At the optB86b-vdW on r²SCAN geometries level, solute Be atoms in tungsten hemicarbide (W2C) (space group #162) (chemical-potential range limited by precipitation of the pure elements or by vacancies forming spontaneously, without other compounds as competing phases) (remark: not checked against measurements) shows an activation energy for interstitial diffusion at equilibrium under W-rich conditions, referenced to the most stable site of 2.85 eV and an activation energy for interstitial diffusion at equilibrium under C-rich conditions, referenced to the most stable site of 2.93 eV.
At the ωB97M(2) with measured sublimation enthalpies and rev-vdW-DF2's formation energy of the solid level, the reaction Ti(CH3)2Cp2(g) + SiCl4(g) → TiSi(s) + 6 C2H2(g) + 4 HCl(g) (remark: the same calculation in ωB97M-V missed its lab check) shows an enthalpy of reaction at 298 K of 15.43 eV.
At the HSE06-D3(BJ) on r²SCAN+rVV10 geometries level, an antiparallel bilayer of GaSe-type AlTe in AbbA AccA stacking (registry given bottom first, anions in caps) (remark: not checked against measurements; sensitive to the layer spacing, which this method didn't relax) shows a ΔE relative to AbbA BaaB stacking of 126.52 meV per unit cell.
At the HSE06 on r²SCAN geometries level, an O atom (bonded to 2 In and 2 Zn at 1.99 to 2.19 Å) in a-InGaZnO (In:Ga:Zn = 1:1:4) (defect-free, melt-quenched sample 5) (remark: such values missed their lab check; a learned potential made the glass) shows a ¹⁷O QCC (C_Q) of 3.43 MHz.
According to r²SCAN+rVV10, the band of the antisymmetric N-H stretch of NH2 bonded to two Hf (3 modes per cell) at the reacting site before the step N-H* + HfCl4 → N-HfCl3* + HCl on aminated m-HfO2(001) (bridging NH2: 3.8 nm⁻², bridging OH: 3.8 nm⁻²) (1.1 nm² supercell) has a mean bond distance of the stretching bonds of 1.014 Å and a bond-parallel Cartesian force constant k_∥ between the two bonded atoms of 40.9 eV/Å².
According to ωB97M-V/C-PCM//B3LYP-D4, acidic Sn–O hydrolysis (cluster: Sn(OH)3-OSn(OH)3, model for: SnO2, etchant: aq. H3O⁺) (hydrolysis in 1 M etchant with 2 extra explicit solvent waters) (remark: this method missed its lab check; the change with temperature is unreliable; rough, as its top isn't a saddle; the metal has fewer neighbors than in many solids, so may react far more easily than its film; the metal may hold too few waters; ωB97M-V's barriers on metals are below measured ones; forms with a further bridge, which can be much lower, were left out) has a log10(k_Eyring/s⁻¹) per bond at 80 °C with 1 mol/L etchant of 3.5 and a log10(k_Eyring/s⁻¹) per bond at 160 °C with 1 mol/L etchant of 5.1.
At the HISS level, a rhenium substitutional on gallium (ReGa) in monoclinic gallium sesquioxide (gallium site having 6 oxygen neighbours, mean distance 2.00 Å, excess of spin-up over spin-down worth 0 μB at charge +4 and 1 μB at charge +3, charge +4 relaxed to a metastable form) (remark: the carrier changes its orbital on the way; the host also self-traps holes; such barriers missed their lab check, and real ones can be far lower) shows a classical hole-capture energy barrier from the crossing of the configuration-coordinate curves, initial charge +3 of 0.05 eV and a ΔE_b for h⁺ capture (Marcus), initial charge state +3 of 0.05 eV.
At the optB88-vdW//rev-vdW-DF2 level, Al(C2H5)3 on Al/Ir-terminated IrAl(110) with 3.9 preadsorbed C2H5 per nm² (1.02 nm² surface supercell) (remark: the same calculation in rev-vdW-DF2 missed its lab check on clean surfaces; an adsorbed state may be short-lived; it may split as it lands; a bond is so stretched that an adsorbate may be little more than its pieces) shows a shift in adsorption energy vs. the clean surface (positive if weaker) of 0.87 eV.